Computed values

* intermetallic CsMg3CdBi3 (Pmm2): r2SCAN+D3(BJ) formation energy per atom -0.39 eV per atom
* YRu2Cu3 (P6/mmm): PBEsol formation energy per atom 0.03 eV per atom
* YScCO (P6_3mc): r2SCAN harmonic mean of the directional hole effective masses 1.186 m₀, median photon energy of the optical transitions 4.112 eV
* CdSiN2 (I-42d): HLE17 conduction-band effective mass 0.32 m₀
* Nb2Co3Si (niobium cobalt silicide) (P6_3/mmc): SOGGA formation energy per atom -0.57 eV per atom
* intermetallic Co2PtCu2 (R-3m): PBEsol formation energy per atom 0.10 eV per atom
* ZrSeTe (P3m1): TM density of states within about 0.4 eV of the Fermi energy 0.227 states/eV per atom
* intermetallic CoCu3Al6 (P3m1), -1.5% uniaxial strain along [1-100]: r2SCAN average Poisson strain 0.331 %
* C10H7N3 (P-1), +1.2% biaxial strain in the (010) plane: r2SCAN+D3(BJ) (remark: doubtful) conduction-band effective mass 7.98 m₀
* MnS2 (P63mc), spins up-down-up-down: HSE06 net magnetic moment μ 0.00 μB/atom
* PuRu3B2 (P6/mmm): PBEsol density of states within about 0.2 eV of the Fermi energy 1.315 states/eV per atom, spin polarisation in the vicinity of the Fermi level 60.31 %, Voigt–Reuss–Hill shear modulus 124.9 GPa, polycrystalline Young's modulus (Hill) 320.9 GPa, elastic tensor component C11 404.7 GPa, elastic tensor component C12 175.5 GPa
* BaMgBiF (barium magnesium bismuth fluoride) (P4/nmm): PBEsol mean atomic volume 26.3 A^3/atom
* KFeF6 (potassium iron fluoride) (R-3): PBEsol formation energy per atom -2.14 eV per atom
* Mn7CuN2 (manganese copper nitride) (P4/mmm): PBEsol (remark: doubtful) formation energy per atom -0.20 eV per atom
* calcium hydride fluoride (CaHF) (P4_222): HSE06 absorption edge at α = 10 μm⁻¹ 5.068 eV, reflectivity at 589 nm 5.840 %, refractive index n (λ = 589 nm) 1.637, extinction coefficient k at 589 nm 0.000, refractive index n (λ = 193 nm) 1.950, extinction coefficient k at 193 nm 0.342
* HgZnSeTe (R3m): PBEsol bulk modulus 51 GPa
* intermetallic Au3Sn (Fm-3m): PBEsol lowest optical-branch frequency at the BZ center (negative for an imaginary mode) 79.46 cm⁻¹
* Cd2Mg2Se3Te (P3m1): LDA (remark: doubtful: it includes the strain energy of another functional's geometry) formation energy per atom -0.80 eV per atom
* strontium hexaboride (SrB6) (Pm-3m), -2.25% uniaxial strain along [110]: r2SCAN crystal density 3.481 g/cm^3, ⟨d_NN⟩ 1.884 Å, shortest center-to-vertex distance in the B coordination polyhedron 1.690 Å, longest B bond length in the first coordination shell 1.760 Å, average Poisson strain 0.561 % [expt.: unstrained SrB6 (Pm-3m): density = 3.39 g/cm³]
* LaCuO2 (P63/mmc): PBEsol conduction-band effective mass 0.83 m₀
* W4Ni3 (P6/mmm): r2SCAN+rVV10 formation energy per atom 0.10 eV per atom
* YGe2TaO8 (I-4m2), +4.5% uniaxial strain along [001]: PBEsol cell length a 6.684 Å, lattice parameter c 6.515 Å, crystal density 6.196 g/cm^3, ⟨d_NN⟩ 1.843 Å, shortest center-to-vertex distance in the Y coordination polyhedron 2.182 Å, longest Y bond length in the first coordination shell 2.449 Å
* ZnIn2SnN4 (zinc indium tin nitride) (Pm): HISS calculated VBM–CBM gap 1.44 eV
* tetragonal CHN (I4mm), at 1 GPa: mBJ calculated VBM–CBM gap 7.66 eV